DFT results

Within r2SCAN (Freysoldt), 3-fold coordinated VO in HfO2 for Δμ(O) = −2 eV is found to have a depth of the first electron of 1.84 eV, a relaxation energy of the first electron of 1.11 eV, a correlation energy U of 0.561 eV and a binding energy of 0.000 eV.